Calculated properties

We ran r²SCAN on hexagonal GaN (P63mc) in which Si substitutes for 2.08% of the Ga (dopant concentration 9.2×10²⁰ cm⁻³) (periodic array of neutral dopants, at the undoped r2SCAN lattice, no spin-orbit coupling) (remark: the same calculation in HSE06 missed its lab check) and found that its calculated bandgap shift of the undoped host with the same number of added electrons and a uniform compensating background is -0.017 eV, its blue shift of the absorption edge of the undoped host at the same electron concentration in jellium is 1.316 eV, its Drude effective mass of the pure host with as many conduction electrons on a homogeneous positive background is 0.419 m₀ and its unscreened Drude plasma energy with the dopants replaced by jellium at the same free-electron density is 1.73 eV.